## WC (P$\bar{6}$m2), cleavage on the (0001) plane, WC-type structure, with a stepped cut in a cell of 5.82 × 5.82 Å at 60°
PBEsol on rescaled r2SCAN geometries results
remark: not checked against measurements
relaxed work of separation W$_{sep}$ for the lowest-energy structure found with r2SCAN (both surfaces combined): 7.97 J/m²

## nitrogen-doped polar orthorhombic HfO$_2$ (space group Pca2_1), N on 9.38% of anion sites, compensating V_O on 4.69% of O sites, relaxed lattice, Hf$_{32}$O$_{55}$N$_6$ simulation cell
r2SCAN+rVV10 results
remark: not checked against measurements
a-axis lattice parameter: 5.206 Å
b-axis lattice constant: 5.028 Å
cell length c: 5.086 Å

## amorphous SiBCN with 8% H (modelled as Si28B24N54C8H10), reaction Si-N + H2O → Si-OH + H-N of one molecule with one Si-N bond, at one 1.74 Å bond picked as typical, with the attacked Si bonded to 4 N, and the leaving N to 1 B and 2 Si at angles of 116° and 121° to the bond, in the product
r2SCAN+rVV10 results
remark: the glass is a bond-switching model; other bonds change too; the attacked bond doesn't fully break
Si–N distance for the scissile bond (attacked to departing atom): 1.96 Å
Si(attacked)–O(molecule) distance: 1.70 Å
distance between the attacking molecule's oxygen and the transferring hydrogen: 3.46 Å
interatomic distance between the departing N and the migrating H: 1.07 Å

## a-HfO$_2$, reaction Hf-O + HCl → Hf-Cl + H-O of one molecule with one Hf-O bond, for a single typical 2.12 Å bond, target Hf 6-fold coordinated by O, leaving O 4-fold by Hf at 89°, 102° and 137° to the bond
PBE0-D3(BJ) on r2SCAN+rVV10 geometries results
remark: a learned potential made the glass
theoretical zone-center band gap of the bare supercell before adding the molecule: 6.33 eV

## H⁻ formation from gaseous SbHBr$_2$ by electron-induced ion-pair dissociation, leaving SbBr$_2$⁺
ωB97M-V//ωB97X-D3(BJ) results
remark: not checked against measurements
0 K thermochemical threshold energy: 9.93 eV

## acetylacetone (enol) adsorbed on a free monolayer of WSe2, undissociated, 0.66 molecules/nm²
r2SCAN+rVV10 results
Bader net charge on the adsorbed molecule or its fragments: -0.02 e
E$_{vac}$(after adsorption) − E$_{vac}$(before adsorption): -0.21 eV

## pristine (100) surface of TiN, reaction Si(nPr)(OMe)3 → Si(nPr)(OMe)2* + OMe* (Si(nPr)(OMe)3 = trimethoxy(propyl)silane), 1.16 nm² surface unit cell
r2SCAN+rVV10 results
remark: this method missed its lab check on barriers; crowded by its periodic images
E$_a$ from the adsorbed state: 0.95 eV
apparent activation energy relative to the separated reactants: -1.36 eV

## substitutional H on an O site in amorphous indium gallium oxide (In/Ga = 1/2), average of 4 sites, each coordinated by 3 Ga
HSE results
remark: a learned potential made the glass; not checked against measurements
smallest activation energy for an elementary H jump between metal cations, charge state +1: 1.96 eV

## the gas-phase ion-pair formation e⁻ + Ru(iPrCp) → Ru⁺ + iPrCp⁻ + e⁻
B2GP-PLYP-D3(BJ)//ωB97X-D3(BJ) results
remark: not checked against measurements; an atom's spin-orbit lowering may be too small
0 K thermochemical threshold energy: 8.85 eV

## low-density a-InGaZnO$_4$ model with ρ = 5.24 g·cm⁻³, 96 O atoms, melt-quench model no. 3, without defects
r2SCAN with semicore states results
remark: such values missed their lab check; a learned potential made the glass
average absolute nuclear quadrupole coupling constant C_Q of ¹⁷O across all sites: 4.03 MHz
mean absolute ¹⁷O quadrupolar coupling constant C_Q over the 63 sites coordinated by 3 metal atoms: 4.71 MHz
mean absolute ¹⁷O quadrupolar coupling constant C_Q over the 32 sites coordinated by 4 metal atoms: 2.65 MHz

## symmetric Σ5 [001] tilt grain boundary on the (310) plane of CsCl-type NiAl containing Cl in place of Al, solute coverage 3.86 atoms/nm²
LAK + Landauer transport results
remark: the same calculation in r2SCAN missed its lab check on pure metals' clean boundaries; the solute changed the boundary's structure; may not be converged
increase in resistance-area product over the clean boundary: 1.09 fΩ m²
specific resistance (resistance × area): 1.69 fΩ m²
mean probability of electron backscattering at the interface: 62.7 %
specific Landauer conductance (per unit area): 0.3716 ×10¹⁵ S/m²

## amorphous In-Ga-Zn oxide (In:Ga:Zn = 2:2:1), O atom (bonded to 1 In, 1 Ga and 2 Zn at 1.91 to 2.08 Å), defect-free, quenched sample 2
HSE06 on r2SCAN geometries results
remark: such values missed their lab check; a learned potential made the glass
C_Q (e²qQ/h) of ¹⁷O: -1.91 MHz

## amorphous Si3N4 with 4.3 NH2 and 4.3 NH per nm², reaction [C5H7O2]* + Ru(EtCp)2 → EtCp* + [C5H7O2]Ru(EtCp) (Ru(EtCp)2 = bis(ethylcyclopentadienyl)ruthenium) at a full inhibitor layer of acetylacetone (enol) (bound by Hacac + NH2* → C5H7O2* + NH3; 3.4 per nm²), 1.16 nm² cell, gas at 10 Pa
transition-state theory on HSE06-D3(BJ)//r2SCAN+rVV10 results
remark: not checked against measurements; from a constrained structure, not a true saddle; its edge-sharing tetrahedra may be unusually reactive; one patch of a glass that a learned potential made; the final products' energy is unknown; the slab has a lower form; with estimated vibrations
lg(r$_{net}$ / s⁻¹) per site, competing pathways excluded, T = 150 °C: -91.2
lg(r$_{net}$ / s⁻¹) per site, competing pathways excluded, T = 250 °C: -74.0
lg(r$_{net}$ / s⁻¹) per site, competing pathways excluded, T = 350 °C: -62.4

## CH$_3$NCH$_2$(a) → CH$_3$NCH(a) + H(a) on the Al-terminated (100) face of RuAl
optB88-vdW//rev-vdW-DF2 results
remark: the same calculation in rev-vdW-DF2 missed its lab check
intrinsic activation energy of the surface step, from the adsorbed reactant: 0.50 eV
energy of the activated complex relative to the reactant in the gas phase: -1.22 eV

## C on Si's site near the interface of SiO2 on the polar faces of 4H-SiC, 3.2 Å into the 4H-SiC from interface 1, the Si face, (0001), of 4H-SiC against SiO2, at a site bonded to 4 C
HSE results
remark: one site in one model
net spin moment of the cell at charge +1: 1 μB
length of the shortest bond formed by the C atom, with C, in the +1 charge state: 1.522 Å
IAO partial charge on C (charge state +1): 0.21 e
largest Hirshfeld atomic magnetic moment, on C, in charge state +1: 0.59 μB

## MgO (Fm-3m), vacancy of O, in its lowest form at each charge
HSE results
remark: not checked against measurements
ΔE$_f$ (q = 0) at a hydrostatic volume change ΔV/V$_0$ = -1.5%: 32 meV
ΔE$_f$ (q = 0) at a hydrostatic volume change ΔV/V$_0$ = +1.5%: -36 meV
change in defect formation energy at -2% biaxial strain in the (001) plane for charge state 0: 44 meV
change in defect formation energy at +2% biaxial strain in the (001) plane for charge state 0: -80 meV
ΔE$_f$ (q = 0) at -1% strain under uniaxial stress along [110]: 13 meV
ΔE$_f$ (q = 0) at +1% strain under uniaxial stress along [110]: -16 meV

## gaseous AlHFCl, name: chlorofluorohydridoaluminium
B2GP-PLYP-D3(BJ)//ωB97X-D3(BJ) results
remark: not checked against measurements
adiabatic electron affinity: 0.69 eV
vertical detachment energy of the anion: 1.78 eV

## breakup of surface-bound SiHF into surface-bound SiH and F fragments on (021)-oriented, Si-terminated C49 TiSi$_2$ (crystal axes chosen so that a < c < b)
rev-vdW-DF2 results
breaking F-Si bond distance at the TS: 2.02 Å
ν$_{imag}$ of the transition state (magnitude, slab frozen): 194 cm^-1
transition-state net Bader charge of the adsorbate: -0.59 e
zero-point vibrational energy correction to the forward reaction barrier: -0.04 eV

## 4H-SiC (P6$_3$mc), silicon-site titanium paired with the silicon vacancy (TiSi–VSi), 4H polytype, charge -2, spin 1, on the hexagonal site of Si and the quasi-cubic site of Si, about Cs symmetry, nucleus: Si with 4 C at 1.83 to 1.91 Å, 1.83 Å from the atom with the most spin, mean of 2 alike, the 3rd highest in isotropic coupling's size of 3 such
PBEsol on HSE06 geometries results
remark: the isotropic part lacks core polarization
²⁹Si a$_{iso}$: 8.06 MHz
²⁹Si dipolar hyperfine coupling T (A∥ = a$_{iso}$ + 2T): -0.45 MHz

## normal Si-O bond near the amorphous SiO$_2$/amorphous InGaZnO$_4$ interface (model 2), 2.1 Å into the amorphous SiO2 from interface 1, total charge 0, reaction: Si-O + H2 → Si-H + H-O
HSE results
remark: one path at one site in one model; may include a change elsewhere in the stack; not checked against measurements
TS energy referenced to the separated reactants, neutral site and gas-phase H$_2$: 2.68 eV
energy of the final state with respect to the neutral site plus free H$_2$: 1.75 eV

## amorphous In$_2$O$_3$, O atom (of a hydroxyl; neighbours In at 2.15 Å (which has 5 O), In at 2.22 Å (5 O), In at 2.44 Å (6 O); H at 0.967 Å; 0.97 Å from the defect) at interstitial H (charge -1; as a hydroxyl; nearest metals In at 2.5 Å, In at 2.5 Å, In at 2.6 Å, In at 2.8 Å and In at 2.8 Å)
HSE06 on r2SCAN geometries results
remark: such values missed their lab check; a learned potential made the glass; it may ionize in a larger cell; metals trap two of the electrons, and in HSE06 such forms are almost never as stable as charge +1; includes a lasting rearrangement of the glass
C_Q (e²qQ/h) of ¹⁷O: -6.31 MHz
EFG asymmetry parameter η: 0.24

## reaction NO* → N* + O* on Mo/Si-terminated tetragonal MoSi2(110)
harmonic transition-state theory on r2SCAN+rVV10//rev-vdW-DF2 results
remark: the same calculation in rev-vdW-DF2 missed its lab check on barriers
200 °C forward rate constant, log10(k/s⁻¹): 12.7
300 °C forward rate constant, log10(k/s⁻¹): 12.8
400 °C forward rate constant, log10(k/s⁻¹): 12.8
log₁₀(k_−1/s⁻¹), reverse step, per site with θ = 1 for each reacting adsorbate, T = 300 °C: -12.4

## free pair of neutral nickel and cesium atoms, lowest electronic state identified
scalar-relativistic r2SCAN results
highest occupied orbital eigenvalue ε$_H$ at 2.2 Å: -2.78 eV

## reaction Ni(dmap)2* + O* → Ni(CH3N(CH3)CH2C(CH3)O)(dmap)* + OH* on Ni(111), dmap: 1-dimethylamino-2-propoxide
RPBE//rev-vdW-DF2 results
remark: this method puts whole depositions too far uphill
energy change of the surface reaction, each species adsorbed on its own: 0.53 eV